DFT results

Mg2Hg2ZnS5 (Cm, monoclinic) by AM05+U -> volume 22.9 Å³ per atom
LiAg2AlF6 (Fm-3m, cubic) by GGA-PBEsol -> computed smallest direct gap 2.452 eV